Calculated properties

Ni1 Pd1 Si2 (P4/mmm); HSE (remark: doubtful: it includes the strain energy of another functional's geometry); ΔHf -0.3 eV per atom
Ba3 Ga1 O1 (Pm-3m); HSE; DOS within ~0.2 eV of EF 0.800 states/eV per atom
ordered VPtS3Te0.5Se0.5 (Cm); MS1; DOS within ~0.4 eV of EF 0.158 states/eV per atom; spin polarisation near the Fermi level 45.05 %; largest local magnetic moment (spin contribution) 1.263 μ_B
LaAu4 (I4/mmm); HSE12; DOS within ~0.2 eV of EF 0.292 states/eV per atom
Al1 Cd1 Li1 Te3 (Cm); HISS; theoretical Eg^dir 2.539 eV
ordered Mg0.5Zn0.5O (Cmmm); DSH; theoretical band gap Eg 5.3 eV; vs experimental value: Mg0.5Zn0.5O (alloy): band gap = 4.5 eV (film, metastable solid solution)
Mg2 Sc1 Sn1 (P4/mmm), biaxial ε∥ = +1.2%, (001) plane; WC; softest optical mode frequency at q = 0 (negative if unstable) 147.1 cm-1
VRu2Zn (P4/mmm), at 4 GPa; vdW-DF3-opt2; DOS within ~0.2 eV of EF 0.672 states/eV per atom; average electron speed at the Fermi level 3.550 10⁵ m/s
In2Ga3As2Sb3 (Imm2); HSE; ΔHf -0.3 eV per atom
ordered HgSe0.4Te0.6 (R3m), uniaxially strained by +1.5% along [1-100]; SevenNet-l3i5 (machine-learned potential); average volume per atom 35 Å^3/atom
Ca1 Sb1 Sr1 (I4/mmm), 2 GPa; r²SCAN; volumetric change -5.022 %
Pb2HgSSe2 (Imm2); r²SCAN+SOC; DOS within ~0.2 eV of EF 0.083 states/eV per atom
ordered Mg2In0.5Ga0.5BiN4 (Pm); MACE-MPA-0 (machine-learned potential) (remark: without LO-TO splitting); ω_max(Γ) 552 cm-1
Ag1 Bi1 Ga2 Te2 (I-4m2); SevenNet-0 (machine-learned potential); average volume per atom 33 Å^3/atom
Hf5Zr3S4 (Cm); PET-OMat-S (machine-learned potential); average volume per atom 20 Å^3/atom
GaAlAs2 (Pmm2); PET-MAD-S 1.6 (machine-learned potential); average κL at room temperature 29.34 W/m-K; mean κ_lat of the monoisotopic crystal at room temperature 29.70 W/m-K; vs experimental value: Al0.5Ga0.5As (alloy, F-43m): thermal conductivity = 11 W/(m K) (alloy)